DFT results

Q: What does rev-vdW-DF2 give for the dissociation of adsorbed BH into adsorbed B and H on Mo(111)?
A: The B-H distance in the transition state (breaking bond) is 1.86 Å, the magnitude of the transition state's imaginary frequency (rigid slab) is 635 cm-1, the net Bader charge on the adsorbate in the transition state is -0.97 e and the zero-point correction to the forward barrier is -0.06 eV.